Simulation summary

At the DFT-HSE06 level, interstitial Fe in zinc-blende AlAs in F-43m (neutral, 2 unpaired electrons) shows a distance from Fe to Al (the 4 nearest Al) of 2.51 Å, a stretching force constant between Fe and Al (the 4 nearest Al) of 2.3 eV/Å², a distance from Fe to As (the 6 nearest As) of 2.84 Å and a stretching force constant between Fe and As (the 6 nearest As) of 0.8 eV/Å².